{"formula": "Bi2Nb3Te5", "sg": "I-43m", "xc": "HSE06", "calculated min. direct gap [eV]": 1.04}